Computed values

Within revPBE, ZnSnO3 [R32] (started as R3) (remark: doubtful: it includes the strain energy of another functional's geometry) is found to have a formation energy of -1.33 eV per atom.
Within DFT (LDA), Sc2MnS4Cl2 [No. 139] ([110], [001] shear strain component = +0.75%) is found to have a net magnetic moment of 0.33 μB per atom.
Within DFT (PBE), Cr3In2 [No. 166] is found to have a formation energy of 0.35 eV per atom.
ordered Sn0.5Ge0.5O2 [No. 65] (+2% (001) biaxial strain, out-of-plane dimension fixed) was studied in GW (G₀W₀@PBE), where its calculated smallest direct gap equals 2.092 eV.